Computed values

compound & space group & case & theory & remark & result \\
\hline
alpha-TeO2 & P41212 & Pd on Te's site & r2SCAN meta-GGA & this charge state isn't settled & Bader charge of the Pd atom in charge state +4 1.35 e; Bader charge of the Pd atom in charge state +3 1.25 e; Bader charge of the Pd atom in charge state +1 1.20 e; Bader charge of the Pd atom in charge state 0 1.43 e; Bader charge of the Pd atom in charge state -1 1.16 e; Bader charge of the Pd atom in charge state -2 0.92 e \\
InAl$_{3}$As$_{4}$ & P-43m & Pd dopant on an Al site, chemically ordered alloy & r2SCAN meta-GGA & this charge state isn't settled & Bader charge of the Pd atom in charge state -1 -0.07 e \\